Computed values

[hybrid DFT (HSE06)] trigonal NbSe5Te3W3 (P3m1, No. 156), uniaxial strain ∥ [0001]: +3%: density of electronic states g(E) within roughly 0.4 eV on either side of the Fermi level = 0.209 states/eV per atom
[WC] tetragonal Cl3CuRb2 (I4/mmm, No. 139): computed Eg = 1.51 eV
[SevenNet-l3i5 (machine-learned potential)] KVTe2O8 (C2/m): volume = 17.4 Å3/atom
[hybrid DFT (HSE06)] orthorhombic Co6FePt (Cmmm, No. 65) (remark: doubtful): volume = 12.6 Å3/atom
[DFT (r2SCAN)] trigonal AlCuF6Rb (P312, No. 149) (remark: doubtful: the average over energy may be far from the value at the Fermi level itself, and can even change the other way): density of electronic states g(E) within roughly 0.2 eV on either side of the Fermi level = 0.591 states/eV per atom
[DFT-PBEsol] monoclinic Al2Sn4Sr3 (C2/m, No. 12): unit cell dimension a = 12.77 Å, unit-cell parameter b = 4.549 Å, c = 9.359 Å, crystallographic density Dx = 5.103 g cm⁻³, mean nearest-neighbour (NN) spacing = 2.951 Å, lattice angle β of the conventional cell = 108.7 degrees
[DD-RSH-CAM] orthorhombic CsCu2I4Tl (I222, No. 23): computed Eg = 4.84 eV
[PET-OMat-S (machine-learned potential)] trigonal C3N3Nb2W4 (P3m1, No. 156): ΔEf = -0.40 eV atom⁻¹
[HSE06+D3] C3H9ClSi (P21/m), +1.8% shear strain between [001] and [010] (remark: doubtful): hole effective mass (harmonic mean over directions) = 2.165 mₑ
[DFT (r2SCAN)] orthorhombic ordered Sn0.5Ge0.5Pb3 (Pmm2, No. 25), pressure: 0.5 GPa: distance from Pb to its farthest first-shell neighbor = 2.980 Å, ΔV/V = -1.438 %
[DFT (r2SCAN)] tetragonal AgCa2CuF2S2 (P-4m2, No. 115), in the unit cell of Sr2AgCuS2F2: onset of the high-absorption region (α ≥ 10/μm) = 3.449 eV, reflectance at 589 nm = 18.00 %, 589 nm refractive index = 2.461, extinction coefficient κ (λ = 589 nm) = 0.160, 193 nm refractive index = 2.103, extinction coefficient κ (λ = 193 nm) = 1.234
[DFT (r2SCAN)] orthorhombic BrI2PbTl (Pmmm, No. 47), pressure: 1.5 GPa: unit cell dimension a = 4.223 Å, unit-cell parameter b = 5.646 Å, c = 8.385 Å, crystallographic density Dx = 6.190 g cm⁻³, mean nearest-neighbour (NN) spacing = 3.199 Å, shortest Br–neighbor distance in the first coordination shell = 2.823 Å
[WC] tetragonal ordered In0.5Al0.5P0.5Sb0.5 (P-4m2, No. 115): ΔEf = -0.19 eV atom⁻¹
[DFT (r2SCAN)] PbMg3SeTe3 (Pmm2): ΔEf = -0.91 eV atom⁻¹
[PET-OMat-S (machine-learned potential)] rhombohedral Cd2Mg3Pt2 (R-3m, No. 166): Hill-averaged shear modulus GH = 14.42 GPa, Hill Young's modulus EH = 40.76 GPa, C11 = 125.2 GPa, C12 = 104.2 GPa, C13 = 47.34 GPa, C33 = 94.03 GPa
[MACE-MPA-0 (machine-learned potential)] rhombohedral C2N5Nb4Ta3 (R3m, No. 160), pressure: 4 GPa: volume = 11.0 Å3/atom